lone Ti ad-atom on Ta(100) by r²SCAN+rVV10 (remark: this method missed its lab check on barriers) → surface migration energy by the hopping mechanism, easiest direction 0.723 eV
Au/Al(111) (single adatom, 3% biaxial compression) by GGA-PBEsol (remark: not checked against measurements) → surface migration energy by the hopping mechanism, easiest direction 0.094 eV, exchange diffusion barrier with a surface atom 0.529 eV
single antimony adatom on a bare RuAl(110) surface by rev-vdW-DF2 (remark: the same calculation in r2SCAN+rVV10 missed its lab check on barriers) → surface migration energy by the hopping mechanism, easiest direction 0.672 eV
individual W adatom on Cu(111) at +1.5% (tensile) in-plane biaxial strain by GGA-PBEsol (remark: not checked against measurements) → surface migration energy by the hopping mechanism, easiest direction 0.010 eV
a single Sb adatom on Rh(111) by RPBE (remark: the same calculation in r2SCAN+rVV10 missed its lab check on barriers) → surface migration energy by the hopping mechanism, easiest direction 0.210 eV
W/Pt(111) (single adatom, 3% biaxial compression) by r²SCAN+rVV10 (remark: not checked against measurements; the program warned about an electronic state) → surface migration energy by the hopping mechanism, easiest direction 0.167 eV, exchange diffusion barrier with a surface atom 0.713 eV
a single Ag adatom on Au(111) under 3% of biaxial compression by GGA-PBEsol (remark: not checked against measurements) → surface migration energy by the hopping mechanism, easiest direction 0.061 eV
a single H adatom on bare MgO(100) by HSE06//r²SCAN+rVV10 (remark: the same calculation in r2SCAN+rVV10 missed its lab check on barriers) → surface migration energy by the hopping mechanism, easiest direction 0.423 eV